* yttrium and tantalum co-doped ZrO2, monoclinic P21/c polymorph, 6.25% and 6.25% of cation sites respectively, fully relaxed, single Zr28Y2Ta2O64 SQS: r2SCAN+rVV10 (remark: not checked against measurements) total energy relative to the ferroelectric orthorhombic phase (Pca21) -28.4 meV per formula unit
* the gas-phase dissociation GeH2Me → GeH2 + CH3: B2GP-PLYP-D3(BJ)//ωB97X-D3(BJ) (remark: not checked against measurements) bond strength (BDE, 0 K) 2.15 eV
* Ni3 Si1 in Pm-3m, stoichiometric composition: r2SCAN + transition-state theory with r2SCAN vibrations (remark: this method missed its lab check on diffusion in compounds; uses lower magnetic states in which it wasn't relaxed) -d ln D/d(1/k_BT) at 300 °C, D being the net-transport (not tracer) diffusivity of Si 3.45 eV, log10 of the mass-transport (non-tracer) diffusion coefficient of Si in cm²/s at 100 °C -46.3, log10 of the mass-transport (non-tracer) diffusion coefficient of Si in cm²/s at 300 °C -30.0, log10 of the mass-transport (non-tracer) diffusion coefficient of Si in cm²/s at 400 °C -25.5, Arrhenius prefactor of the net-transport (non-tracer) diffusivity of Si 2 cm²/s, activation volume for net-transport (non-tracer) diffusion of Si 1.02 atomic volumes
* gas-phase reaction Hf(MeCp)2(CH3)2 + HOSiH2OSiH2OH → Hf(OSiH2OSiH2OH)(MeCp)2(CH3) + CH4, second reactant: a molecular model of a pair of neighbouring silanols; surface modeled: silica: PBE0-D3(BJ)//ωB97X-D3(BJ) (remark: not checked against measurements; a proton relay through the neighboring OH wasn't searched, and can be far lower) H(TS) − H(separated reactants) at 298 K on the singlet (S = 0) surface -8.7 kJ mol⁻¹
* InAs in F-43m, slip by 1/6[11-2] on (111), in the glide set, with 10×10²⁰ free holes per cm³: r²SCAN magnitude of the slip vector 2.494 angstrom
* anatase TiO2(001) hydroxylated to 4.7 terminal OH groups/nm², C atom (in C9H21O6Ti; bonded to 2 O and 2 C) of the adsorbed product of the step O-Ti(OiPr)3* + O3 → O-Ti(OiPr)2(OCMe2-OOOH)* (earlier: Ti(OiPr)4 binds at O-H and loses OiPr as iPrOH), adsorbed at a surface density of 0.78 × 10¹⁴ per cm²: PBEsol ΔSCF on r2SCAN+rVV10 geometries (remark: its lab check passed, but had no case like this; the real surface's full reconstruction is left out; the product may have lower forms) C 1s core-electron binding energy (CEBE) from the adsorbate-free substrate's vacuum level on a scale anchored to one measured line 293.15 eV
* second intermediate in the aqueous cleavage of the Ge-Si bond of Ge(SiH3)(OH)2-SiH3 (a cluster model of SiGe) by F⁻, 2 further explicit waters, etchant at 1 mol/L, associative path; at this point: with the bond broken and a new group on the center: ωB97M-V/SMD//B3LYP-D4 IAO charge on the central Ge atom 1.35 e, charge of the departing Si atom in the intrinsic atomic orbital basis -0.28 e, Wiberg bond index (WBI) for the new Ge-F bond 0.57
* amorphous phase of In-Ga-Zn-O with 2:1:1 cation stoichiometry, O atom (bonded to 4 In; 3.87 Å from the defect) at interstitial H (charge -1; as a hydroxyl; nearest metals Ga at 2.4 Å, In at 2.7 Å, In at 2.7 Å, In at 2.8 Å and In at 2.8 Å): r²SCAN (remark: such values missed their lab check; a learned potential made the glass; metals trap two of the electrons, and in HSE06 such forms are almost never as stable as charge +1) ¹⁷O NMR quadrupolar coupling parameter C_Q 2.63 MHz, electric-field-gradient (EFG) asymmetry η 0.41
* gas-phase electron–CoF2Cl collision process yielding the CoF2⁺ fragment ion, a neutral Cl atom and 2 free electrons: B2GP-PLYP-D3(BJ)//ωB97X-D3(BJ) (remark: not checked against measurements) thermochemical reaction threshold ΔE(0 K) 13.04 eV
* monoclinic HfO2 in P21/c, Os replacing Hf (OsHf), total spin moment of 1 μB in the +3 charge state and 2 μB in the +2 charge state: HISS (remark: such values missed their lab check) emission linewidth at 0 K for electron capture by the +3 charge state 0.52 eV
* the aqueous equilibrium [Fe(H2O)6]³⁺ + CO3²⁻ ⇌ [Fe(HCO3)(OH)(H2O)4]⁺ + H2O, ligand, in any protonation state: carbonate: PBE0-D3(BJ)/SMD//B3LYP-D4 with no outer waters (remark: the same calculation in ωB97M-V/SMD missed its lab check; the method's mean absolute error on like measurements is 8.8 log units) log10 of the association constant at 25 °C 34.6
* an isolated pair of neutral O and Kr atoms, lowest electronic state found, spin-unrestricted: scalar-relativistic ωB97M-V (remark: unlike r2SCAN's) 2M_S at R = 0.5 Å 0.00
* pair of neutral O and K atoms in vacuum, lowest state identified, atoms colliding head-on, vs. initial relative kinetic energy: scalar-relativistic Hartree-Fock (remark: not checked against measurements) internuclear separation at closest approach for E = 1000 eV 0.3504 angstrom, internuclear separation at closest approach for E = 3000 eV 0.2142 angstrom
* the gas-phase reaction Ga(NEt2)3 + H2S → Ga(NEt2)2(SH) + HNEt2: transition-state theory on ωB97M-V//PBE0-D3(BJ) (remark: not checked against measurements; the reactants first form a complex; the barrier from the reactants' complex may be much higher) log10(k_obs/s⁻¹) under pseudo-first-order conditions, 100 Pa co-reactant, 200 °C 1.7, log10(k_obs/s⁻¹) under pseudo-first-order conditions, 100 Pa co-reactant, 300 °C 1.7, log10(k_obs/s⁻¹) under pseudo-first-order conditions, 100 Pa co-reactant, 400 °C 1.7
* amorphous-phase Ga2O3, O atom (bonded to 3 Ga; 3.45 Å from the defect) at interstitial H (charge -1; as a hydroxyl; nearest metals Ga at 2.5 Å, Ga at 2.6 Å, Ga at 2.6 Å, Ga at 2.7 Å and Ga at 3.0 Å): r²SCAN (remark: not checked against measurements; a learned potential made the glass; metals trap two of the electrons, and in HSE06 such forms are almost never as stable as charge +1; without the cell's charged background, about 0.2 eV higher per unit of positive charge; with the core hole its sign may differ) initial-state oxygen 1s core-electron binding energy minus its mean value in the film without defects -0.01 eV, initial-state O 1s core-level shift (CLS) from the same atom's binding energy in the pristine structure -0.03 eV
* CuAu-I Ga0.5Al0.5As, Ta interstitial defect (Ta_i), alloy with an ordered atomic arrangement: HSE (remark: a lower state may be missing; spin-orbit coupling matters here, and is left out; less sure for a partly filled d or f shell; this method missed its lab check) (+/2+) CTL above the VBM 0.91 eV, (+/2+) CTL below the CBM 0.94 eV, (0/+) CTL above the VBM 1.32 eV, (0/+) CTL below the CBM 0.52 eV
* Hf2 In1 Pd2 in P4/mbm, r2SCAN lattice parameters and atomic positions: r2SCAN with spin–orbit coupling + Boltzmann transport with a constant mean free path (remark: not checked against measurements) orbital MR (B ⊥ I, Bλ = 100 T nm, three-axis average) 2.1 %, orbital MR (B ⊥ I, Bλ = 1000 T nm, three-axis average) 55 %, orbital magnetoresistance with field parallel to current (average of three axes, B times mean free path = 100 T nm) 1.3 %, orbital magnetoresistance with field parallel to current (average of three axes, B times mean free path = 1000 T nm) 22 %
* Co/Si-terminated CoSi(100) with one Co atom 3.0 Å below the surface replaced by Br: r2SCAN+rVV10 on rescaled rev-vdW-DF2 geometries (remark: the same calculation in rev-vdW-DF2 missed its lab check on pure metals; the slab may have a lower magnetic state; the clean slab may be magnetic; metastable, as a structure with a displaced host atom lies over 1 eV lower) substitutional defect formation energy E_f (Br source: gaseous HBr − ½ H2, Co sink: ferromagnetic solid Co) 6.61 eV
* NH2O⁻-induced Si–Si cleavage of SiH(SiH3)2-SiH3 in water (cluster model for Si), microsolvated by 3 extra waters, 1 mol/L etchant, associative route: PBE0-D3(BJ)/SMD//B3LYP-D4 (remark: this method missed its lab check; the change with temperature is unreliable) log₁₀(k_TST/s⁻¹) per bond (80 °C, [etchant] = 1 M) -0.7
* gas-phase dissociation AlMe(PH3) → Al(PH3) + CH3: B2GP-PLYP-D3(BJ)//ωB97X-D3(BJ) (remark: not checked against measurements) bond strength (BDE, 0 K) 2.79 eV
* diamond cubic Si in Fd-3m, Ge–C complex (Ge_Si–C_i), charge -1, Cs symmetry, local vibrational mode: the 2nd highest of 2: PBEsol at r2SCAN's lattice ω_harm (64-site cell, 1 k-point) 823 cm⁻¹
* dissociative electron attachment to gas-phase LaO(OH) producing LaO⁻ and OH: r2SCAN-D4//ωB97X-D3(BJ) (remark: not checked against measurements) thermochemical reaction threshold ΔE(0 K) 3.91 eV
* amorphous InGaZnO4 of low density (5.53 g/cm³), O atom (bonded to 2 Ga and 2 Zn; 3.84 Å from the defect) at an O vacancy (charge +2; the missing O was bonded to 1 In, 2 Ga and 1 Zn; nearest metals Ga at 2.1 Å, Ga at 2.2 Å, In at 2.5 Å, Zn at 2.8 Å and Ga at 3.7 Å): HSE06 on r2SCAN geometries (remark: such values missed their lab check; a learned potential made the glass) ¹⁷O NMR quadrupolar coupling parameter C_Q -3.41 MHz
* bare MgO(100) surface, recoil ejection of O from the surface, kick 25° from the outward normal at a random open azimuth to the O atom, which has 5 O-Mg bonds to the surface and is outermost, 1.41 nm² cell at 0 K: r2SCAN+rVV10 on r2SCAN geometries (remark: not checked against measurements) frozen-geometry removal energy E_rem of neutral O 9.58 eV
* Rh2 Si1 in Pnma: RPBE (remark: not checked against measurements) S_F, summed over both spins 21.8 Å⁻², v_F (Fermi-surface average) 2.56 ×10⁵ m/s, DOS at E_F 0.891 states/(eV atom)
* wurtzite-structure AlN containing 12.5 at.% gallium and 12.5 at.% yttrium relative to total cations, zero stress, one Al36Ga6Y6N48 special quasirandom structure (SQS), single-domain: r²SCAN (remark: not checked against measurements) elastic constant C11 326 GPa, elastic constant C12 134 GPa, elastic constant C13 116 GPa, elastic constant C33 306 GPa, elastic constant C44 96 GPa
* the reaction RuH* + H* → Ru* + H2* on Ru(0001): RPBE//rev-vdW-DF2 activation energy relative to the separately adsorbed reactants 0.60 eV
* amorphous phase of In-Ga-Zn-O with 1:3:6 cation stoichiometry, Zn atom (bonded to 5 O at 1.96 to 2.19 Å), defect-free, melt-quenched sample 4: LAK on r2SCAN geometries (remark: such values missed their lab check; a learned potential made the glass) QCC C_Q for Zn-67 22.1 MHz
* an isolated pair of neutral Cd atoms, lowest electronic state found, relative to the separate atoms: scalar-relativistic Hartree-Fock (remark: not checked against measurements) energy relative to the separated atoms at R = 2.4 Å 1.655 eV, energy relative to the separated atoms at R = 2.6 Å 0.980 eV, energy relative to the separated atoms at R = 2.8 Å 0.624 eV, energy relative to the separated atoms at R = 3 Å 0.399 eV
* gas-phase ligand-exchange reaction RhCl(CO)2 + SiH2I2 → RhI(CO)2 + SiH2ClI: PBE0-D3(BJ)//ωB97X-D3(BJ) (remark: not checked against measurements) molar reaction enthalpy Δ_rH at T = 298 K -41.6 kJ mol⁻¹
* bare Cu2O(111), ordered monolayer of the sulfonic acid C10H5F17O3S (R-SO3H → RSO3* + H*, R = 1H,1H,2H,2H-perfluorodecyl, H* on a surface anion), 3.23 molecules per nm², 1 per cell: BEEF-vdW on rev-vdW-DF2 geometries (remark: not checked against measurements; a non-stoichiometric surface may be more stable; includes a rearrangement of the surface) reaction energy per molecule relative to the uncoated surface and gas-phase molecules (negative = favorable) -2.94 eV
* Al3 Ru2 in I4/mmm, vacant Ru site (VRu): r²SCAN ΔV_rel, 245-site supercell -1.5 Å³, minimum distance between the vacant lattice site and Al 2.42 angstrom